First-principles data

low-density non-crystalline InGaZnO4 (mass density 4.75 g/cm³), O atom (bonded to 3 In and 1 Ga; 3.37 Å from the defect) at an O vacancy holding one H (charge -1; as H on metal; the missing O was bonded to 2 In and 1 Zn; nearest metals In at 1.4 Å, In at 2.4 Å, Zn at 2.6 Å, Ga at 3.1 Å and In at 3.7 Å); HSE06 on r2SCAN geometries (remark: such values missed their lab check; a learned potential made the glass; metals trap two of the electrons, and in HSE06 such forms are almost never as stable as charge +1); quadrupole coupling C_Q of ¹⁷O 2.53 MHz
amorphous Ga-Zn oxide (Ga:Zn = 2:1), O atom (bonded to 1 Ga and 2 Zn; 3.49 Å from the defect) at interstitial H (charge -1; as a hydroxyl; nearest metals Ga at 2.5 Å, Ga at 2.5 Å, Zn at 2.9 Å, Ga at 3.0 Å and Ga at 3.2 Å); DFT-r2SCAN (remark: such values missed their lab check; a learned potential made the glass; metals trap two of the electrons, and in HSE06 such forms are almost never as stable as charge +1; includes a lasting rearrangement of the glass; the sign means little, as η is near 1); quadrupole coupling C_Q of ¹⁷O 4.34 MHz; field-gradient asymmetry η 0.94
a-In–Ga–Zn–O with cation ratio In:Ga:Zn = 2:1:3, O atom (bonded to 1 In and 3 Zn; 2.72 Å from the defect) at interstitial H (charge -1; as H on metal; nearest metals Zn at 1.6 Å, Zn at 1.9 Å, Zn at 2.1 Å, Zn at 2.3 Å and Zn at 3.0 Å); LAK on r2SCAN geometries (remark: such values missed their lab check; a learned potential made the glass; usually not the lowest form at this charge; the sign means little, as η is near 1); quadrupole coupling C_Q of ¹⁷O -2.79 MHz
amorphous In-Ga-Zn oxide (In:Ga:Zn = 1:1:2), O atom (bonded to 1 In and 2 Ga at 1.85 to 2.13 Å), defect-free, quenched sample 1; DFT-r2SCAN (remark: such values missed their lab check; a learned potential made the glass); quadrupole coupling C_Q of ¹⁷O 5.32 MHz; field-gradient asymmetry η 0.27
a-In–Ga–Zn–O with cation ratio In:Ga:Zn = 2:1:1, O atom (bonded to 2 In and 1 Ga; 3.27 Å from the defect) at interstitial H (charge -1; as a hydroxyl; nearest metals Ga at 2.4 Å, Zn at 2.5 Å, In at 2.6 Å, Zn at 2.7 Å and Ga at 3.1 Å); LAK on r2SCAN geometries (remark: such values missed their lab check; a learned potential made the glass; metals trap two of the electrons, and in HSE06 such forms are almost never as stable as charge +1; includes a lasting rearrangement of the glass); quadrupole coupling C_Q of ¹⁷O 4.12 MHz
amorphous gallium zinc oxide with an atomic Ga:Zn ratio of 1:2, O atom (bonded to 1 Ga and 2 Zn; 2.72 Å from the defect) at an O vacancy holding one H (charge +1; as H on metal; the missing O was bonded to 2 Ga and 2 Zn; nearest metals Ga at 1.7 Å, Zn at 2.5 Å, Zn at 2.7 Å, Zn at 3.4 Å and Ga at 3.6 Å); HSE06 on r2SCAN geometries (remark: such values missed their lab check; a learned potential made the glass; includes a lasting rearrangement of the glass); quadrupole coupling C_Q of ¹⁷O 5.26 MHz
a-In–Ga–Zn–O with cation ratio In:Ga:Zn = 2:1:2, O atom (bonded to 2 In and 2 Zn; 3.14 Å from the defect) at an O vacancy (charge 0; the missing O was bonded to 3 In; nearest metals In at 1.8 Å, In at 1.9 Å, In at 2.5 Å, In at 3.2 Å and Zn at 3.5 Å); LAK on r2SCAN geometries (remark: such values missed their lab check; a learned potential made the glass); quadrupole coupling C_Q of ¹⁷O -1.86 MHz
amorphous In2O3, O atom (bonded to 3 In; 3.59 Å from the defect) at an O vacancy holding two H (charge +2; as one H on metal and a hydroxyl; the missing O was bonded to 4 In; nearest metals In at 2.0 Å, In at 2.1 Å, In at 2.7 Å, In at 2.8 Å and In at 3.8 Å); DFT-r2SCAN (remark: such values missed their lab check; a learned potential made the glass); quadrupole coupling C_Q of ¹⁷O 5.46 MHz; field-gradient asymmetry η 0.79
amorphous indium zinc oxide with an atomic In:Zn ratio of 1:1, O atom (bonded to 2 In and 2 Zn; 2.39 Å from the defect) at an O vacancy holding one H (charge +1; as H on metal; the missing O was bonded to 3 In and 1 Zn; nearest metals In at 2.0 Å, In at 2.3 Å, In at 2.5 Å, Zn at 2.6 Å and Zn at 2.6 Å); HSE06 on r2SCAN geometries (remark: such values missed their lab check; a learned potential made the glass); quadrupole coupling C_Q of ¹⁷O 1.17 MHz
a-In–Ga–Zn–O with cation ratio In:Ga:Zn = 3:1:1, O atom (bonded to 2 In and 1 Ga at 1.80 to 2.12 Å), defect-free, quenched sample 1; HSE06 on r2SCAN geometries (remark: such values missed their lab check; a learned potential made the glass); quadrupole coupling C_Q of ¹⁷O 5.61 MHz
amorphous In-Ga-Zn oxide (In:Ga:Zn = 3:1:2), O atom (bonded to 2 In and 2 Zn at 1.96 to 2.16 Å), defect-free, quenched sample 4; r2SCAN with semicore states (remark: such values missed their lab check; a learned potential made the glass); quadrupole coupling C_Q of ¹⁷O -0.89 MHz
a-In–Ga–Zn–O with cation ratio In:Ga:Zn = 1:1:4, O atom (bonded to 1 In and 3 Zn; 3.05 Å from the defect) at interstitial H (charge -1; as a hydroxyl; nearest metals In at 2.5 Å, Zn at 2.7 Å, Zn at 2.7 Å, Zn at 2.7 Å and Zn at 2.7 Å); HSE06 on r2SCAN geometries (remark: such values missed their lab check; a learned potential made the glass; metals trap two of the electrons, and in HSE06 such forms are almost never as stable as charge +1; includes a lasting rearrangement of the glass); quadrupole coupling C_Q of ¹⁷O 3.91 MHz
amorphous indium gallium oxide with an atomic In:Ga ratio of 1:1, O atom (bonded to 2 In and 2 Ga at 1.89 to 2.26 Å), defect-free, quenched sample 4; DFT-r2SCAN (remark: such values missed their lab check; a learned potential made the glass); quadrupole coupling C_Q of ¹⁷O 2.08 MHz; field-gradient asymmetry η 0.34
amorphous In-Ga oxide (In:Ga = 1:5), O atom (bonded to 1 In and 2 Ga at 1.84 to 2.30 Å), defect-free, quenched sample 1; DFT-r2SCAN (remark: such values missed their lab check; a learned potential made the glass); quadrupole coupling C_Q of ¹⁷O 4.41 MHz; field-gradient asymmetry η 0.88
a-In–Ga–Zn–O with cation ratio In:Ga:Zn = 3:2:1, O atom (bonded to 2 Ga and 2 Zn; 2.93 Å from the defect) at interstitial H (charge -1; as a hydroxyl; nearest metals Ga at 2.3 Å, Zn at 2.5 Å, Ga at 2.6 Å, In at 2.8 Å and In at 2.8 Å); LAK on r2SCAN geometries (remark: such values missed their lab check; a learned potential made the glass; metals trap two of the electrons, and in HSE06 such forms are almost never as stable as charge +1; includes a lasting rearrangement of the glass); quadrupole coupling C_Q of ¹⁷O 2.58 MHz
amorphous Ga2O3, O atom (bonded to 3 Ga at 1.85 to 2.06 Å), defect-free, quenched sample 1; HSE06 on r2SCAN geometries (remark: such values missed their lab check; a learned potential made the glass); quadrupole coupling C_Q of ¹⁷O 5.31 MHz
amorphous indium zinc oxide with an atomic In:Zn ratio of 1:2, O atom (bonded to 1 In and 3 Zn at 1.93 to 2.27 Å), defect-free, quenched sample 2; r2SCAN with semicore states (remark: such values missed their lab check; a learned potential made the glass); quadrupole coupling C_Q of ¹⁷O 2.21 MHz
amorphous In-Ga-Zn oxide (In:Ga:Zn = 4:1:1), O atom (bonded to 3 In; 3.47 Å from the defect) at interstitial H (charge +1; as a hydroxyl; nearest metals In at 2.4 Å, In at 2.8 Å, In at 2.8 Å, In at 2.9 Å and Ga at 3.0 Å); LAK on r2SCAN geometries (remark: such values missed their lab check; a learned potential made the glass); quadrupole coupling C_Q of ¹⁷O 3.36 MHz
amorphous In-Ga-Zn oxide (In:Ga:Zn = 5:1:6), O atom (bonded to 2 In and 2 Zn; 3.48 Å from the defect) at an O vacancy holding two H (charge 0; as two H on metals; the missing O was bonded to 1 In, 1 Ga and 1 Zn; nearest metals Zn at 1.9 Å, Ga at 1.9 Å, In at 2.3 Å, Zn at 3.4 Å and Zn at 3.5 Å); LAK on r2SCAN geometries (remark: such values missed their lab check; a learned potential made the glass); quadrupole coupling C_Q of ¹⁷O 2.29 MHz
amorphous In-Ga-Zn oxide (In:Ga:Zn = 10:1:1), O atom (bonded to 4 In; 3.69 Å from the defect) at an O vacancy (charge +2; the missing O was bonded to 3 In; nearest metals In at 1.7 Å, In at 2.3 Å, In at 2.4 Å, In at 3.1 Å and In at 3.3 Å); DFT-r2SCAN (remark: such values missed their lab check; a learned potential made the glass; includes a lasting rearrangement of the glass; the sign means little, as η is near 1); quadrupole coupling C_Q of ¹⁷O 2.10 MHz; field-gradient asymmetry η 0.95
amorphous In-Ga-Zn oxide (In:Ga:Zn = 4:2:3), O atom (bonded to 2 In and 1 Ga; 2.88 Å from the defect) at an O vacancy holding one H (charge -1; as H on metal; the missing O was bonded to 3 In; nearest metals In at 1.4 Å, In at 2.1 Å, In at 2.3 Å, Zn at 2.9 Å and Zn at 3.3 Å); LAK on r2SCAN geometries (remark: such values missed their lab check; a learned potential made the glass; it may ionize in a larger cell; metals trap two of the electrons, and in HSE06 such forms are almost never as stable as charge +1); quadrupole coupling C_Q of ¹⁷O 3.13 MHz
amorphous indium zinc oxide with an atomic In:Zn ratio of 5:1, O atom (bonded to 4 In; 3.07 Å from the defect) at interstitial H (charge +1; as a hydroxyl; nearest metals In at 2.5 Å, In at 2.7 Å, In at 2.8 Å, In at 2.8 Å and In at 2.9 Å); DFT-r2SCAN (remark: such values missed their lab check; a learned potential made the glass); quadrupole coupling C_Q of ¹⁷O -2.25 MHz; field-gradient asymmetry η 0.56
amorphous indium zinc oxide with an atomic In:Zn ratio of 2:1, O atom (bonded to 2 In and 1 Zn; 3.22 Å from the defect) at an O vacancy holding one H (charge -1; as H on metal; the missing O was bonded to 3 In and 1 Zn; nearest metals In at 1.8 Å, In at 2.0 Å, Zn at 2.1 Å, In at 3.2 Å and In at 3.4 Å); DFT-r2SCAN (remark: such values missed their lab check; a learned potential made the glass; it may ionize in a larger cell; metals trap two of the electrons, and in HSE06 such forms are almost never as stable as charge +1; includes a lasting rearrangement of the glass); quadrupole coupling C_Q of ¹⁷O 4.79 MHz; field-gradient asymmetry η 0.74
amorphous In-Ga oxide (In:Ga = 3:1), O atom (bonded to 4 In; 3.73 Å from the defect) at interstitial H (charge -1; as H on metal; nearest metals In at 1.8 Å, In at 1.9 Å, Ga at 2.8 Å, Ga at 3.2 Å and In at 3.5 Å); HSE06 on r2SCAN geometries (remark: such values missed their lab check; a learned potential made the glass; usually not the lowest form at this charge); quadrupole coupling C_Q of ¹⁷O 2.65 MHz